We ran PBEsol on a substitutional La impurity at the Y site (next to 1 Co) in Y2CoAgBi2 (R3m) (1 out of 8) and found that its substitution energy is -0.08 eV.
We ran r2SCAN on Sn substituting for Al (site 1 of 3) in Al3NPAs (Imm2) (1 in 15) and found that its substitution energy is 2.27 eV.
When a substitutional C impurity at the N site (next to 4 Hf and 2 Ti) in HfTiN (Cmmm) (1 out of 8) is calculated with SevenNet-0 (machine-learned potential), the substitution energy is 1.84 eV.
When a substitutional Sr impurity at the Na site in monoclinic NaOH (1 out of 16) is calculated with PBEsol (remark: doubtful: the cell isn't fully relaxed), the substitution energy is -0.97 eV.
When a substitutional Mo impurity at the W site (site 2 of 4) in W4Ge3Si5 (Cm) (1 out of 12) is calculated with optB88-vdW (remark: doubtful: it includes the strain energy of another functional's geometry), the substitution energy is -0.61 eV.
When a substitutional Fe impurity at the Mo site in Ti2MoSi6 (C222) (1 out of 4) is calculated with PET-OMat-S (machine-learned potential), the substitution energy is 1.43 eV.
When P substituting for Se (next to 2 Mo and 1 W) in a sheet of W2MoS4Se2 (1 in 6) is calculated with revTPSS (remark: doubtful: it includes the strain energy of another functional's geometry), the substitution energy is 1.55 eV.
We ran BLYP on a substitutional C impurity at the N site (next to 1 Al and 4 Sc) in ScAl2N3 (P-3m1) (1 out of 18) (remark: doubtful: it includes the strain energy of another functional's geometry) and found that its substitution energy is 4.55 eV.
When a substitutional Ge impurity at the Al site (site 4 of 5) in In3Al5P8 (Cm) (1 out of 10) is calculated with LDA (remark: doubtful: it includes the strain energy of another functional's geometry), the substitution energy is 1.87 eV.
We ran PBEsol on Zn substituting for Ga in GaN (Cmc21) (under -1.2% of biaxial strain in the (11-20) plane, 1 in 16) and found that its substitution energy is 2.50 eV.
When a substitutional Pb impurity at the Al site (next to 1 As and 3 P) in Al3P2As (Imm2) (1 out of 15) is calculated with LDA, the substitution energy is 2.37 eV.
We ran PET-OMat-S (machine-learned potential) on a substitutional Nb impurity at the Mo site in MoP2 (P63/mmc) (1 out of 8) and found that its substitution energy is -0.27 eV.
We ran PET-OMAD-S (machine-learned potential) on a substitutional Bi impurity at the Ti site in TiMoN2 (P-6m2) (1 out of 9) and found that its substitution energy is 7.55 eV.
When a substitutional Pb impurity at the In site in ScInAl2N4 (I-4) (doped at 1 in 4, biaxially strained by -1% in the (001) plane) is calculated with MACE-MPA-0+D3(BJ) (machine-learned potential), the substitution energy is 1.93 eV.
We ran PBEsol on Mg substituting for Hg (site 2 of 2) in CdHg3Se4 (P-42m) (under -0.5% of biaxial strain in the (001) plane, 1 in 12) (remark: doubtful) and found that its substitution energy is -1.96 eV.
We ran PBEsol on a substitutional Ti impurity at the Nb site (site 2 of 3) in TaNbC2 (P1) (1 out of 6) and found that its substitution energy is -0.82 eV.
We ran SevenNet-0 (machine-learned potential) on Hg substituting for Ga (site 3 of 3) in AlGaAs2 (Cm) (1 in 9) and found that its substitution energy is 1.02 eV.
We ran LDA on a substitutional Ga impurity at the Cd site in Mg2SnCdSe4 (P4/mmm) (1 out of 4) (remark: doubtful: it includes the strain energy of another functional's geometry) and found that its substitution energy is 0.24 eV.
When a substitutional I impurity at the Te site (next to 3 Ge and 3 Sb) in GeBi2Sb2Te7 (P-3m1) (1 out of 21) is calculated with LDA (remark: doubtful: it includes the strain energy of another functional's geometry), the substitution energy is -0.16 eV.
We ran PET-MAD-S 1.6 (machine-learned potential) on a substitutional In impurity at the Ti site in rocksalt TiN (Fm-3m) (1 out of 16) and found that its substitution energy is 5.55 eV.
When a substitutional B impurity at the C site (site 2 of 2) in 4H-SiC (doped at 1 in 16, biaxially strained by -1% in the (0001) plane) is calculated with MACE-MPA-0 (machine-learned potential), the substitution energy is 1.79 eV.
When a substitutional N impurity at the C site (site 2 of 3) in ZrTa4C5 (R-3m) (1 out of 20) is calculated with PBEsol (remark: doubtful), the substitution energy is -1.56 eV.
We ran PBE on a substitutional F impurity at the O site (next to 2 Zr) in Ba2HfZrO6 (P4/mmm) (1 out of 18) and found that its substitution energy is 0.90 eV.
We ran PET-OMAD-S (machine-learned potential) on B substituting for C (site 1 of 3) in ZrTa5C6 (P-3m1) (1 in 24) and found that its substitution energy is 0.14 eV.